First-principles data

| formula | space group | system | functional | remark | result |
|---|---|---|---|---|---|
| intermediate (INT) along the aqueous-phase pathway for Si–O bond breaking by the OH⁻ anion in the Si(OH)₃-OSi(OH)F₂ cluster model of SiO₂ | - | 3 further explicit waters, etchant at 1 mol/L, associative path; at this point: adduct | B3LYP-D4/C-PCM | - | Si-O distance (bond to the leaving group) 1.786 Å |
| Au₂InGa₂ | P6₃/mmc | (11-20) top surface, current in that plane and perpendicular to [1-100], single crystal with fully diffuse surfaces | r2SCAN + a Boltzmann size-effect model | not checked against measurements; its bulk resistivity comes from a calculation that missed its lab check | square-wire resistivity at 295 K (5 nm wide) 77.2 μΩ cm; square-wire resistivity at 295 K (10 nm wide) 48.4 μΩ cm; square-wire resistivity at 295 K (20 nm wide) 33.9 μΩ cm |
| SiH3(NiPr2) adsorbed on Si(100)-(2×1), with one Cl on each dimer atom | - | coverage 0.85 per nm², intact | r2SCAN+rVV10 | not checked against measurements | adsorption energy (negative if bound) -0.43 eV |
| 4H-SiC | - | (As_Si–Nᵢ) defect complex, 4H polytype, charge +1, spin 1/2, on the quasi-cubic site of Si, about C1 symmetry, nucleus: Si with 1 N at 1.72 Å and 3 C at 1.84 to 1.91 Å, 2.52 Å from the atom with the most spin, mean of 2 alike | DD-PBE0 on HSE06 geometries | the isotropic part lacks core polarization | isotropic ²⁹Si hyperfine coupling a -72.6 MHz; axial ²⁹Si hyperfine coupling b (A∥ = a + 2b) -5.14 MHz |
| bare Cu(111) | - | ordered monolayer of the phosphonic acid C6H6F9O3P (R-PO(OH)2 → RPO3H* + ½ H2, R = 1H,1H,2H,2H-perfluorohexyl), 3.64 molecules per nm², 2 per cell | BEEF-vdW on rev-vdW-DF2 geometries | not checked against measurements | reaction energy per molecule (from the uncoated surface and the gas, negative if favourable) -1.32 eV; work function of the uncoated surface 4.97 eV |
| TiN(001)/a-Ta₂O₅/TiN(001) stack | - | O atom (bonded to 2 Ta at 1.80 to 2.13 Å with an angle of 145°; 3.7 Å into the amorphous Ta2O5 from the electrode's outer plane) in a stack | r2SCAN | one small model of the interface | Bader charge of O (ground state) -1.14 e |
| Re(0001) with its terrace covered by 1.0 F per nm² | - | etch step *Re + *F → ReF(g) (the Re is an adatom, and takes F from the terrace), 1.05 nm² cell | r2SCAN+rVV10 | not checked against measurements; the open-shell product is less sure | reaction energy (to the separated products) 6.16 eV; desorption energy of the gaseous product 7.14 eV |
| substitutional Ge at the Ni site 1.4 Å below the Al-terminated NiAl(100) surface | - | - | rev-vdW-DF2 | this method missed its lab check on pure metals; the clean slab may be magnetic; metastable, as the impurity lies over 1 eV lower away from the site | substitution energy (Ge taken from solid Ge, Ni returned to ferromagnetic solid Ni) 2.24 eV |
| wurtzite GaN | P6₃mc | Rh_Ga center, charge +2 | PBEsol (partly with r2SCAN force constants) + T-matrix | not checked against measurements; the defect's scattering is probably a little low; a weak resonance can come from the cell's size; from a small supercell, whose images affect the defect strongly | resonant phonon-scattering frequency 3.3 THz |
| a free-standing (110) film of 8 cation layers cut from polar orthorhombic (Pca21) HfO2 | - | polar axis c, 1×2 cell, bare | r2SCAN+rVV10 | not checked against measurements | mean bond length of O bound to 2 cations (at the surface) 2.00 Å; mean Bader charge of O bound to 2 cations (at the surface) -1.26 e; mean bond length of O bound to 3 cations (at the surface) 2.10 Å; mean Bader charge of O bound to 3 cations (at the surface) -1.31 e |
| substitutional aluminum (Al_Ga) near the interface in an amorphous HfO₂-on-InGaZnO₄ stack, both layers amorphous | - | 6.4 Å into the amorphous InGaZnO4 from interface 1 | TASK | one site in one model; shallow levels aren't counted | stable charge across the gap of amorphous InGaZnO4 0.00 e |
| hydrogen-terminated AlN(0001) surface | - | reaction H* → H(g) (desorption of a radical) at a surface Al atom, H on three top atoms in four, 1.00 nm² cell | RPBE//r2SCAN+rVV10 | not checked against measurements | desorption energy 3.51 eV |
| clean Ru(0001) surface | - | reaction Ru(C6H6)(chd) → C12H13Ru* + H* (by C-H scission; Ru(C6H6)(chd) = (benzene)(1,3-cyclohexadiene)ruthenium) at a full inhibitor layer of (dimethylamino)trimethylsilane (bound by SiMe3(NMe2) → SiC5H14N* + ½ H2; 1.9 per nm²), less one molecule per cell,, 1.57 nm² cell | optB88-vdW//r2SCAN+rVV10 | not checked against measurements | reaction energy (from the separated reactants to the adsorbed products) -2.03 eV |
| freestanding (110)-oriented tetragonal Hf₀.₅Zr₀.₅O₂ (P42/nmc) thin film with a thickness of 8 cation layers | - | indexed on a 3.6 × 3.6 × 5.2 Å cell, Hf and Zr in alternate planes, with 2 H2O taken up on each face per 26 Å² cell | one-shot HSE06 on r2SCAN+rVV10 orbitals and geometries | not checked against measurements | energy of the crystal that it was cut from relative to the bulk monoclinic (P21/c) phase 125.9 meV per cation |
| Ni at the Σ5 (310)[001] symmetric tilt grain boundary in bcc Mo | - | most stable interstitial site, one solute atom per 0.78 nm² | r2SCAN | this method missed its lab check | segregation energy from a substitutional site in bulk Mo (negative if bound) -0.70 eV |
| TeOBr₂⁻ formation by electron attachment to gas-phase TeO₂Br₂ with loss of a neutral oxygen atom | - | - | r2SCAN-D4//ωB97X-D3(BJ) | not checked against measurements | thermochemical threshold energy at 0 K -0.73 eV |
| F_O in a-InGaZnO₄ | - | at an O site originally bonded to Ga at 1.93 Å, Zn at 1.95 Å, Ga at 1.97 Å | HSE06 | a learned potential made the glass; not checked against measurements; one site in one model | reaction energy of filling the O vacancy (negative if favourable) (from ½F2, charge 0 when empty and +1 when filled, Fermi level at the conduction band minimum) -5.10 eV; reaction energy of filling the O vacancy (negative if favourable) (from ½F2, charge +2 when empty and +1 when filled, Fermi level at the conduction band minimum) -3.96 eV |
| an O vacancy near the interface of amorphous Al2O3 on amorphous InGaZnO4 | - | 1.4 Å into the amorphous Al2O3 from interface 2 | r2SCAN | one site in one model; one charge is only metastable; the same calculation in HSE06 missed its lab check | transition level above valence band of amorphous InGaZnO4 (+1/0) 1.73 eV |
| regular network Ga-O bond near the interface of a-InGa₃Zn₂O₈ with an a-HfO₂ overlayer | - | 1.6 Å into the amorphous InGa3Zn2O8 from interface 2, total charge 0, reaction: among the atoms of Ga-O + H2, a step that breaks Ga-O, In-O, In-O, Hf-O, Hf-H and H-H and forms In-H, O-Hf and O-H | r2SCAN+rVV10 | one path at one site in one model; a more direct path may be much lower; the reactants have a lower arrangement; not checked against measurements | forward barrier 1.20 eV |
| Mo3Al | Pm-3n | interstitial Al, in an open site, not as a dumbbell, lowest such form found | PBEsol + dilute-defect thermodynamics with r2SCAN vibrations | not checked against measurements | log10 of the equilibrium concentration per lattice site at 400 °C (stoichiometric crystal) -48.8; log10 of the equilibrium concentration per lattice site at 400 °C (0.2 at.% excess Al) -43.8; log10 of the equilibrium concentration per lattice site at 400 °C (0.2 at.% excess Mo) -53.7 |
| SiH₄ adsorption on clean P6_3mc ZnO(101̄0) | - | coverage 0.75 per nm², reacted: split into SiH3 (on O) and H (on Zn), 1 Si-H bond opened | rev-vdW-DF2//r2SCAN+rVV10 | not checked against measurements; other products may be lower | reactive adsorption energy from the gas (negative if exothermic) -1.49 eV |
| γ-InSe | R3m | Cl_Se center, on the 3a site with 3 In neighbours at a mean 2.65 Å | HSE06 | this method missed its lab check | highest stable charge 1 e; lowest stable charge 0.00 e |
| the gas-phase protolysis NbCl5 + CH3OH → Nb(CH3O)Cl4 + HCl | - | - | transition-state theory with Eckart tunneling on r2SCAN-D4//ωB97X-D3(BJ) | the same calculation in ωB97M-V missed its lab check on rates | log10 of the rate constant in cm³ molecule⁻¹ s⁻¹ (100 °C, high-pressure limit) -12.3; log10 of the rate constant in cm³ molecule⁻¹ s⁻¹ (200 °C, high-pressure limit) -12.6; log10 of the rate constant in cm³ molecule⁻¹ s⁻¹ (300 °C, high-pressure limit) -12.7; log10 of the rate constant in cm³ molecule⁻¹ s⁻¹ (400 °C, high-pressure limit) -12.8 |
| amorphous Al2O3 with 7.2 OH per nm² | - | inhibitor layer of aniline (bound by aniline + OH* → C6H6N* + H2O), 1.11 nm² cell | r2SCAN+rVV10 | this method missed its lab check on layers' densities and losses; one patch of a glass that a learned potential made; the slab has a lower form | reaction energy per added molecule (from 0 to 0.9 per nm²) 0.14 eV; reaction energy per added molecule (from 0.9 to 1.8 per nm²) 0.24 eV; reaction energy per added molecule (from 1.8 to 2.7 per nm²) 0.19 eV; reaction energy per added molecule (from 2.7 to 3.6 per nm²) 0.57 eV |